r2SCAN+D3(BJ) run on W2Se3S (Cm), isolated sheet, 1 layer (remark: doubtful: it includes the strain energy of another functional's geometry) finished: formation energy = -0.62 eV/atom